Computed values

We ran RPBE//rev-vdW-DF2 on the bond scission of adsorbed SiIN(CH3)2 that gives N(CH3)2* and SiI* on the Si-terminated (110) surface of Mo5Si3 and found that its forward barrier Ea,fwd, referenced to the adsorbed reactant is 0.95 eV.
When the reaction Al(Cp)* → Al* + (Cp)* on Al/Cu-terminated η2-CuAl(001) (axes b < c < a) is calculated with optB88-vdW//rev-vdW-DF2 (remark: the same calculation in rev-vdW-DF2 missed its lab check; only an estimate, as no saddle converged), the forward barrier Ea,fwd, referenced to the adsorbed reactant is 0.02 eV and the transition-state energy relative to the gas-phase reactant is -1.32 eV.
We ran rev-vdW-DF2 on HCOOH* → HCOO* + H*, Ru(0001), 1.3 chd nm⁻² precoverage (1.59 nm² cell, chd: 1,3-cyclohexadiene) (remark: this method missed its lab check on clean surfaces' barriers; the search may have missed a lower arrangement of the layer) and found that its forward barrier Ea,fwd, referenced to the adsorbed reactant is 0.16 eV and its Ea of the reverse step, with the products adsorbed apart as the reference is 1.36 eV.
We ran rev-vdW-DF2 on the reaction Ru(chd)(CO)3* → Ru(chd)(CO)2* + CO* on Al/Ru-terminated RuAl(110) (chd: 1,3-cyclohexadiene) (remark: this method missed its lab check; the barrier may be too low, as DFT didn't follow the whole path) and found that its forward barrier Ea,fwd, referenced to the adsorbed reactant is 0.24 eV and its transition-state energy relative to the gas-phase reactant is -3.54 eV.
When RhH(PF3)4(ads) → Rh(PF3)4(ads) + H(ads) on Rh(111) at an O precoverage of 7.6 nm⁻² (A = 1.57 nm²) is calculated with rev-vdW-DF2 (remark: this method missed its lab check on clean surfaces' barriers; an adsorbed state may be short-lived; it may split as it lands; the layer has a lower arrangement that the search missed; the search may have missed a lower arrangement of the layer), the forward barrier Ea,fwd, referenced to the adsorbed reactant is 0.93 eV.
When surface reaction CHNH* → CH* + NH* over Al-terminated D0_23-ZrAl3(110) is calculated with RPBE//rev-vdW-DF2, the forward barrier Ea,fwd, referenced to the adsorbed reactant is 0.82 eV.
When H loss from SiH2I2* to give SiHI2* and H* on the Si-terminated (112) facet of tetragonal-phase MoSi2 already carrying 14.5 F adatoms per nm² (A = 1.24 nm²) is calculated with rev-vdW-DF2 (remark: this method missed its lab check on clean surfaces' barriers; the surface itself rearranges; an adsorbed state may be short-lived; the layer has a lower arrangement that the search missed; the layer rearranges into a higher form than its reference, and a lower one may exist; may include a further rebuilding of the surface), the forward barrier Ea,fwd, referenced to the adsorbed reactant is 1.27 eV.
When the reaction C2* → 2 C* on Al-terminated Ni2Al3(10-11) is calculated with RPBE//rev-vdW-DF2 (remark: the saddle has no imaginary mode on a rigid slab; a much lower path may exist), the forward barrier Ea,fwd, referenced to the adsorbed reactant is 2.17 eV.
We ran r²SCAN+rVV10//rev-vdW-DF2 on the elementary step CH3OH* → CH3* + OH* on the Ir(211) surface precovered by acetylacetonate (1.6 per nm²) (1.82 nm² cell, acac: acetylacetonate) (remark: the same calculation in rev-vdW-DF2 missed its lab check on clean surfaces' barriers; the layer has a lower arrangement that the search missed; the barrier may be too high, as the path starts above the reactants' lowest state; the search may have missed a lower arrangement of the layer) and found that its forward barrier Ea,fwd, referenced to the adsorbed reactant is 1.92 eV, its Ea of the reverse step, with the products adsorbed apart as the reference is 2.82 eV and its transition-state energy relative to the gas-phase reactant is 0.62 eV.
We ran optB88-vdW//rev-vdW-DF2 on the dissociation of adsorbed AlI3 into adsorbed AlI2 and I on the Ta-covered, Al-terminated Al3Ta(110) surface (17.9 Ta nm⁻²) (A = 1.4 nm²) (remark: the same calculation in rev-vdW-DF2 missed its lab check on clean surfaces' barriers; an adsorbed state may be short-lived; it may split as it lands; further bonds break past the saddle) and found that its forward barrier Ea,fwd, referenced to the adsorbed reactant is 0.03 eV.
When C2H5* → C2H4* + H* on the Si/Ti-terminated C54-TiSi2(131) surface (lattice parameters a < b < c) is calculated with RPBE//rev-vdW-DF2, the forward barrier Ea,fwd, referenced to the adsorbed reactant is 0.68 eV.
We ran rev-vdW-DF2 on the elementary step SiH3Cl* → SiH2Cl* + H* on NiSi(111) (Ni/Si termination, PF3 precoverage 2.6 nm⁻²) (A = 1.16 nm²) (remark: this method missed its lab check on clean surfaces' barriers; an adsorbed state may be short-lived) and found that its forward barrier Ea,fwd, referenced to the adsorbed reactant is 0.49 eV.
When the reaction Ni(CH2CHCH2)(Cp)* → Ni(CH2CHCH)(Cp)* + H* on Si-terminated NiSi2(111) precovered with 5.2 H per nm² (A = 1.15 nm²) is calculated with rev-vdW-DF2 (remark: this method missed its lab check on clean surfaces' barriers), the forward barrier Ea,fwd, referenced to the adsorbed reactant is 1.22 eV and the transition-state energy relative to the gas-phase reactant is -0.33 eV.
When the reaction NiCp(NO)* → Ni(cyclo[CCHCHCHCH])(NO)* + H* on Ni-terminated δ-Ni2Si(100) (axes b < a < c) is calculated with r²SCAN+rVV10//rev-vdW-DF2 (remark: the same calculation in rev-vdW-DF2 missed its lab check; an adsorbate's ring lies on the surface, and has nearly left its metal), the forward barrier Ea,fwd, referenced to the adsorbed reactant is 1.05 eV.
We ran optB88-vdW//rev-vdW-DF2 on the reaction Cu(P(CH3)3)(Cp)* → Cu(cyclo[CCHCHCHCH])(P(CH3)3)* + H* on Al-terminated θ-CuAl2(001) precovered with 16.4 H per nm² (1.83 nm² cell) (remark: the same calculation in rev-vdW-DF2 missed its lab check on clean surfaces' barriers; the surface itself rearranges; the layer rearranges into a higher form than its reference, and a lower one may exist; may include a further rebuilding of the surface) and found that its forward barrier Ea,fwd, referenced to the adsorbed reactant is 1.65 eV, its transition-state energy relative to the gas-phase reactant is 0.69 eV and its coverage-induced shift of the transition-state energy from its clean-surface value, both relative to the gas phase is 1.53 eV.
We ran RPBE//rev-vdW-DF2 on Mo(acac)3* -> Mo(CH3C(O)CC(CH3)O)(acac)2* + H* on Mo(110), B precoverage 24.0 per nm² (1.75 nm² cell, acac: acetylacetonate) (remark: the search may have missed a lower arrangement of the layer; the reactant is unbound in this method, so this means little) and found that its forward barrier Ea,fwd, referenced to the adsorbed reactant is 0.95 eV.